First-principles data

1. MoIrO6 in No. 123, at 10 gigapascals: PET-OMat-S (machine-learned potential) volume 13.1 Å3/atom